Computed values

| Crystal | Space group | System | Functional | Remark | Result |
|---|---|---|---|---|---|
| MgGa12 intermetallic | Im-3, #204 | neutral point defect Mg_Ga, supercell of 26 atoms | OFR2 | - | mean density of states in a window of roughly ±0.4 eV centred on EF 0.348 states/eV per atom |
| CaF2-type nickel disilicide | - | point defect Mo_Ni, 1/16 substitution | r2SCAN | - | substitution energy 1.4 eV |
| La2HfRh4Ge3 (lanthanum hafnium rhodium germanide) | P-4m2, #115 | neutral point defect Vac_Rh (site 2 of 3), vs. pure elements, 30 atoms/cell | HSE06 | doubtful: it includes the strain energy of another functional's geometry | formation enthalpy 2.7 eV |
| rock-salt indium(III) phosphide | - | point defect Fe_In, 6.25% Fe-doped | r2SCAN | - | unit cell dimension a 5.465 angstrom; mean distance between the dopant and its 6 nearest neighbours 2.317 angstrom; change in cell volume per atom -1.520 % |
| ordered PbS0.2Te0.8 | C2/m, #12 | point defect Bi_Pb (next to 6 Te), 1/15 substitution | HSE06 | doubtful: the cells may differ in a second way, such as a distortion that only some of them made, so their differences needn't come from the stated change | computed widest DOS gap near the Fermi level EF 0.902 eV |
| V2AlN (vanadium aluminum nitride) | R-3m, #166 | neutral point defect Va_Al, supercell of 28 atoms | r2SCAN | - | mean density of states in a window of roughly ±0.4 eV centred on EF 0.887 states/eV per atom |
| Mg3Ir2RhGa3 intermetallic | P-62m, #189 | (10-10) face, film thickness 18.8 Å | MS1 | - | computed band gap 0.0 eV |
| Zr2N (zirconium nitride) | P-3m1, #164 | (10-10) face, film thickness 5.6 Å | r2SCAN | - | mean nearest-neighbour distance 2.182 angstrom; separation of the film's two opposite outermost atomic planes 4.186 angstrom; smallest interatomic separation 2.115 angstrom |
| Ru5Pt4 intermetallic | I4/mmm, #139 | - | SevenNet-l3i5 (machine-learned potential) | - | ΔHf 0.0 eV/atom |
| MgPt2Al | P4/mmm | neutral Pt-on-Al antisite, 32-atom cell | MGGAC | - | mean density of states in a window of roughly ±0.4 eV centred on EF 0.243 states/eV per atom |
| Sr8Te3SeH8 | C2/m, #12 | - | r2SCAN | - | ΔHf -1.2 eV/atom |
| Rb2MnCl5Br | I4mm, #107 | neutral point defect Cl_Br, supercell of 36 atoms | r2SCAN | - | average displacement of first-nearest-neighbor atoms away from the defect site -0.026 angstrom; displacement d_max of the most displaced host atom 0.040 angstrom |